When ordered Ba0.5Sr0.5MnO3 in P-6m2 (ferromagnetic (0001) planes stacked antiferromagnetically) is calculated with DFT (PBEsol), the volume is 12.7 Å³ per atom.